Simulation summary

r²SCAN with semicore states predicts that an O atom (bonded to 2 In, 1 Ga and 1 Zn at 2.05 to 2.26 Å) in amorphous oxide with a metal composition of In:Ga:Zn = 3:2:1 (sample 1, generated by quenching, no defect introduced) (remark: such values missed their lab check; a learned potential made the glass) has a quadrupole coupling C_Q of ¹⁷O of -2.63 MHz.